When the (10-11) surface of YZn2AlSe5 [R3m] is calculated with r2SCAN+rVV10, the surface formation energy is 0.50 J m⁻².

We ran r2SCAN+rVV10 on the (11$\bar{2}$0) face of rhombohedral Sn$_5$In$_3$Li$_3$ [R3m] and found that its surface formation energy is 0.69 J m⁻².

We ran r2SCAN meta-GGA on the (11$\bar{2}$6) face of rhombohedral AlFe$_8$ [R$\bar{3}$] and found that its surface formation energy is 2.58 J m⁻².

We ran r2SCAN meta-GGA on the (103) face of tetragonal W$_3$Si$_4$ [I4/mmm] and found that its surface formation energy is 2.57 J m⁻².

We ran r2SCAN meta-GGA on the (011) face of orthorhombic Co$_5$Mo$_6$Si$_7$ [Ama2] (no spin) and found that its surface formation energy is 2.19 J m⁻².

We ran r2SCAN meta-GGA on the (210) face of tetragonal FeMnMo [P4$_1$22] and found that its surface formation energy is 2.50 J m⁻².

When the (100) surface of GaTi2SbO8 [Immm] is calculated with r2SCAN meta-GGA, the surface formation energy is 0.88 J m⁻².

We ran r2SCAN+rVV10 on the (0001) face of trigonal Nb$_2$CrSe$_4$ [P$\bar{3}$m1] and found that its surface formation energy is 0.21 J m⁻².

When the (001) face of monoclinic LiNa$_5$B$_6$O$_{12}$ [C2] is calculated with r2SCAN meta-GGA, the surface formation energy is 0.24 J m⁻².

We ran r2SCAN meta-GGA on the (111) surface of TaNb7Mn16Sn8 [Fm-3m] and found that its surface formation energy is 1.63 J m⁻².

We ran r2SCAN meta-GGA on the (010) face of orthorhombic IrFe$_3$Ba$_2$As$_4$ [C222] and found that its surface formation energy is 0.64 J m⁻².

We ran r2SCAN meta-GGA on the (001) face of tetragonal Fe$_2$BaGe$_2$ [I4/mmm] and found that its surface formation energy is 0.77 J m⁻².

We ran r2SCAN+rVV10 on the (10$\bar{1}$3) face of hexagonal AgBaAs [P6$_3$/mmc] and found that its surface formation energy is 0.87 J m⁻².

We ran r2SCAN meta-GGA on the (310) face of cubic Hf$_3$P$_4$ [I$\bar{4}$3d] and found that its surface formation energy is 1.09 J m⁻².

When the (10$\bar{1}$0) face of hexagonal Zr$_3$O [P6$_3$/mcm] is calculated with r2SCAN meta-GGA, the surface formation energy is 1.98 J m⁻².

We ran r2SCAN meta-GGA on the (111) face of tetragonal Al$_4$BeRh$_5$ [P4/mmm] and found that its surface formation energy is 2.40 J m⁻².

When the (310) face of orthorhombic germylpotassium (KGeH$_3$) [Pnma] is calculated with r2SCAN meta-GGA, the surface formation energy is 0.17 J m⁻².

We ran r2SCAN meta-GGA on the (100) face of tetragonal cesium monosilicide (CsSi) [I4$_1$/acd] (remark: may be polar) and found that its surface formation energy is 0.26 J m⁻².

We ran r2SCAN meta-GGA on the (001) face of tetragonal Ti$_4$ON$_4$ [I4/m] and found that its surface formation energy is 1.30 J m⁻².

When the (102) face of tetragonal Ga$_3$ZnAuPt [P4/nmm] is calculated with r2SCAN meta-GGA, the surface formation energy is 0.82 J m⁻².

We ran r2SCAN meta-GGA on the (100) surface of BeB9O13(OH)3 [P1] and found that its surface formation energy is 0.49 J m⁻².

We ran r2SCAN meta-GGA on the (10-11) surface of Y2ZrBi2Se [P63/mmc] and found that its surface formation energy is 0.85 J m⁻².

When the (100) surface of BaAu2S2 [I41/amd] is calculated with r2SCAN meta-GGA, the surface formation energy is 0.48 J m⁻².

When the (111) face of tetragonal Al$_6$Fe$_3$MoSi$_2$ [P4/mmm] is calculated with r2SCAN meta-GGA, the surface formation energy is 1.78 J m⁻².